First-principles data

Calculations on cadmium silicon arsenide (P-4m2, No. 115) with r²SCAN yield a formation energy of -0.10 eV per atom. As measured, CdSiAs2 (I-42d) has a formation enthalpy of -74.5 kJ/mol.
Calculations on Rb3LuBrCl5 (P1, No. 1) with HSE yield a volume of 36.3 Å³ per atom.
With GGA-PBEsol, we obtain for Cd4Hg2S3TeSe2 (Cm, No. 8) (remark: without LO-TO splitting) a highest zone-center phonon frequency of 280 cm⁻¹.
With GGA-PBEsol, we obtain for Ga3Al2P2Bi3 (R3m) a formation energy of -0.06 eV per atom.
With PET-OMAD-S (machine-learned potential), we obtain for Ta4Ti2C3 (P3m1, No. 156) (remark: without LO-TO splitting) a highest zone-center phonon frequency of 664 cm⁻¹.
Calculations on Al2PAsO8 (Cmmm, No. 65) (+3.6% shear strain between [001] and [100]) with DFT-LDA (remark: without LO-TO splitting) yield a highest zone-center phonon frequency of 881 cm⁻¹.
With PET-OMat-S+D3(BJ) (machine-learned potential), we obtain for YScIn2N4 (I4/mmm, No. 139) (at 16 GPa) a lowest optical phonon at the zone centre (negative if imaginary) of 126.7 cm⁻¹.
With GGA-PBEsol, we obtain for In5Ga2As3Sb4 (R3m, No. 160) an elastic constant C44 of 21.54 GPa, a Poisson's ratio (Hill average) of 0.293, a Vickers hardness (empirical estimate) of 3.550 GPa, a longitudinal speed of sound in a polycrystal of 3.784 km/s, a transverse speed of sound in a polycrystal of 2.048 km/s and an elastic Debye temperature of 218.6 K.
With GGA-PBEsol, we obtain for δ-Al3Ni2 (P-3m1) (+2.25% shear strain between [0001] and [11-20]) a lowest optical phonon at the zone centre (negative if imaginary) of 201.5 cm⁻¹.
With r²SCAN+rVV10, we obtain for Pb2SnCl6 (R-3m, No. 166) a volume of 30.0 Å³ per atom.
With MACE-MPA-0 (machine-learned potential), we obtain for Hf3NbAl2 (P-3m1, No. 164) a volume of 18.9 Å³ per atom.
Calculations on vanadium (P6/mmm, No. 191) with HSEsol (remark: without LO-TO splitting) yield a highest zone-center phonon frequency of 288 cm⁻¹.
Calculations on LuHAt2 (P6_3/mmc, No. 194) with r²SCAN+D3(BJ) yield a lowest optical phonon at the zone centre (negative if imaginary) of 10.99 cm⁻¹.
With GGA-PBEsol, we obtain for BaZn2O3 (Immm, No. 71) (remark: without LO-TO splitting) a highest zone-center phonon frequency of 551 cm⁻¹.
Calculations on Cs2HgPo2 (C2/m, No. 12) with GGA-PBEsol (remark: doubtful) yield a mean electronic relative permittivity of 5.986 and a long-wavelength refractive index (mean over directions) of 2.447.
Calculations on BaAuGa3 (I4mm, No. 107) with HSE (remark: without LO-TO splitting) yield a highest zone-center phonon frequency of 172 cm⁻¹.